Computed values

ZnGeAsP (space group I212121) by SevenNet-l3i5 (machine-learned potential) => formation energy -0.20 eV/atom